| Compound | Case | Theory | Remark | Result |
|---|---|---|---|---|
| shorted FeCAP made of (001)-oriented Pca21 Hf0.5Zr0.5O2 and (111)-oriented, titanium-terminated TiN electrodes | 8 cation planes thick, ordered alloy, rock-salt TiN strained to fit the film, abrupt single-domain model, polarization counted from cubic fluorite, with 1 O removed for each outermost cation at its top interface, at the top electrode | r2SCAN+rVV10 | this method missed its lab check; a band edge is near the Fermi level in r2SCAN+rVV10, so carriers may spill into the film; includes any change in the interface's bonding | ferroelectric modulation of the electron barrier height (polarisation away from minus towards the electrode) 0.94 eV; electron barrier change ΔΦ_n upon switching, scaled to the thick-film limit (polarization away from the electrode minus toward it) 1.13 eV; effective screening length λ_eff 0.091 angstrom |
| ferroelectric Pca2_1 Hf0.5Zr0.5O2(111) film sandwiched between Ru(0001) electrodes under short-circuit conditions | 6 cation planes thick, ordered alloy, at -1% biaxial strain, hcp Ru strained to fit the film, abrupt single-domain model, polarization counted from cubic fluorite | RPBE on r2SCAN+rVV10 geometries | the same calculation in r2SCAN+rVV10 missed its lab check; includes any change in the interface's bonding | ferroelectric modulation of the electron barrier height (polarisation away from minus towards the electrode) -0.21 eV |
| short-circuited capacitor of tetragonal P4mm BaTiO3(001) with Ru-terminated RuAl(001) electrodes | 17 cation planes thick, ending in TiO2, CsCl-type RuAl strained to fit the film, abrupt single-domain model | spin-polarized r2SCAN+rVV10 on geometries relaxed without spin | the same calculation in r2SCAN+rVV10 missed its lab check; the electrode is strained by up to 5.9%; carriers spilled into the film in r2SCAN+rVV10, so barriers and fields reflect a pinned band edge, not the interface; includes any change in the interface's bonding | ferroelectric modulation of the electron barrier height (polarisation away from minus towards the electrode) 0.65 eV |
| a shorted capacitor of wurtzite Al0.67Sc0.33N (0001) between Pt(111) electrodes | 8 cation planes thick, ordered alloy with zigzag chains of the rarer cation, fcc Pt strained to fit the film, abrupt single-domain model, with 1/3 N removed and 1/3 O added for each outermost cation at its top interface, at the bottom electrode | r2SCAN+rVV10 | this method missed its lab check; includes any change in the interface's bonding | ferroelectric modulation of the electron barrier height (polarisation away from minus towards the electrode) -0.41 eV; electron barrier change ΔΦ_n upon switching, scaled to the thick-film limit (polarization away from the electrode minus toward it) -0.41 eV; effective screening length λ_eff -0.017 angstrom |
| a shorted capacitor of polar (Pca21) Hf0.5Zr0.5O2 (001) between Mo(110) electrodes | 8 cation planes thick, ordered alloy, bcc Mo strained to fit the film, abrupt single-domain model, polarization counted from cubic fluorite, with Al in place of all the outermost cations and 1/2 O removed for each outermost cation at its top interface, at the bottom electrode | RPBE on r2SCAN+rVV10 geometries | the same calculation in r2SCAN+rVV10 missed its lab check; includes any change in the interface's bonding | ferroelectric modulation of the electron barrier height (polarisation away from minus towards the electrode) 0.08 eV |
| (0001)-oriented wurtzite AlN between shorted (111)-oriented gold electrodes | 8 cation planes thick, fcc Au strained to fit the film, abrupt single-domain model | LDA on r2SCAN+rVV10 geometries | the same calculation in r2SCAN+rVV10 missed its lab check; the electrode is strained by up to 6.6%; includes any change in the interface's bonding | ferroelectric modulation of the electron barrier height (polarisation away from minus towards the electrode) 1.06 eV |
| a shorted capacitor of tetragonal (P4mm) KNbO3 (001) between Ru-ended RuAl(001) electrodes | 17 cation planes thick, ending in NbO2, CsCl-type RuAl strained to fit the film, abrupt single-domain model | TASK on r2SCAN+rVV10 geometries | the same calculation in r2SCAN+rVV10 missed its lab check; the electrode is strained by up to 5.8%; sensitive to the k-mesh; carriers spilled into the film in r2SCAN+rVV10, so barriers and fields reflect a pinned band edge, not the interface; includes any change in the interface's bonding | ferroelectric modulation of the electron barrier height (polarisation away from minus towards the electrode) 1.02 eV |
| MFM capacitor at 0 V (ferroelectric: tetragonal P4mm PbTiO3 (001), both electrodes: Pt (001)) | 21 cation planes thick, ending in PbO, fcc Pt strained to fit the film, abrupt single-domain model | LDA on r2SCAN+rVV10 geometries | the same calculation in r2SCAN+rVV10 missed its lab check; includes any change in the interface's bonding | ferroelectric modulation of the electron barrier height (polarisation away from minus towards the electrode) 0.33 eV |
| (0001)-oriented wurtzite GaN between shorted (111)-oriented platinum electrodes | 8 cation planes thick, fcc Pt strained to fit the film, abrupt single-domain model | PBEsol on r2SCAN+rVV10 geometries | the same calculation in r2SCAN+rVV10 missed its lab check; includes any change in the interface's bonding | ferroelectric modulation of the electron barrier height (polarisation away from minus towards the electrode) -0.08 eV |
| (0001)-oriented wurtzite AlN between shorted (110)-oriented iridium electrodes | 8 cation planes thick, fcc Ir strained to fit the film, abrupt single-domain model | RPBE on r2SCAN+rVV10 geometries | the same calculation in r2SCAN+rVV10 missed its lab check; includes any change in the interface's bonding | ferroelectric modulation of the electron barrier height (polarisation away from minus towards the electrode) 0.48 eV |
| a shorted capacitor of polar (Pca21) HfO2 (001) between RhAl(110) electrodes | 8 cation planes thick, CsCl-type RhAl strained to fit the film, abrupt single-domain model, polarization counted from cubic fluorite | LDA on r2SCAN+rVV10 geometries | the same calculation in r2SCAN+rVV10 missed its lab check; includes any change in the interface's bonding | ferroelectric modulation of the electron barrier height (polarisation away from minus towards the electrode) -0.34 eV |
| wurtzite-phase Ga0.67Sc0.33N (0001) layer between two grounded N-terminated TiN (111) contacts | 8 cation planes thick, ordered alloy with zigzag chains of the rarer cation, rock-salt TiN strained to fit the film, abrupt single-domain model | r2SCAN+rVV10 | this method missed its lab check; includes any change in the interface's bonding | ferroelectric modulation of the electron barrier height (polarisation away from minus towards the electrode) 0.61 eV; electron barrier change ΔΦ_n upon switching, scaled to the thick-film limit (polarization away from the electrode minus toward it) 0.64 eV; effective screening length λ_eff 0.025 angstrom |
| short-circuited thin-film capacitor of (001)-oriented P4mm PbZr0.5Ti0.5O3 contacted by the VO2 planes of two SrVO3(001) electrodes | 17 cation planes thick, ending in PbO, ordered alloy, cubic perovskite SrVO3 strained to fit the film, abrupt single-domain model | spin-polarized r2SCAN+rVV10 on geometries relaxed without spin | the same calculation in r2SCAN+rVV10 missed its lab check; sensitive to spin; a band edge is near the Fermi level in r2SCAN+rVV10, so carriers may spill into the film; includes any change in the interface's bonding | ferroelectric modulation of the electron barrier height (polarisation away from minus towards the electrode) 1.07 eV |
| a shorted capacitor of wurtzite Al0.67Sc0.33N (0001) between Al-ended IrAl(001) electrodes | 8 cation planes thick, ordered alloy with zigzag chains of the rarer cation, CsCl-type IrAl strained to fit the film, abrupt single-domain model | PBEsol on r2SCAN+rVV10 geometries | the same calculation in r2SCAN+rVV10 missed its lab check; the electrode is strained by up to 5.7%; a band edge may be pinned at the Fermi level; includes any change in the interface's bonding | ferroelectric modulation of the electron barrier height (polarisation away from minus towards the electrode) -1.11 eV |
| (0001)-oriented wurtzite AlN between shorted (110)-oriented tungsten electrodes | 8 cation planes thick, bcc W strained to fit the film, abrupt single-domain model | TASK on r2SCAN+rVV10 geometries | the same calculation in r2SCAN+rVV10 missed its lab check; includes any change in the interface's bonding | ferroelectric modulation of the electron barrier height (polarisation away from minus towards the electrode) -0.89 eV |
| short-circuited thin-film capacitor of (001)-oriented P4mm BaTiO3 contacted by the VO2 planes of two SrVO3(001) electrodes | 17 cation planes thick, ending in BaO, cubic perovskite SrVO3 strained to fit the film, abrupt single-domain model | PBEsol with a finer k-mesh on r2SCAN+rVV10 geometries | the same calculation in r2SCAN+rVV10 missed its lab check; carriers spilled into the film in r2SCAN+rVV10, so barriers and fields reflect a pinned band edge, not the interface; includes any change in the interface's bonding | ferroelectric modulation of the electron barrier height (polarisation away from minus towards the electrode) 0.48 eV |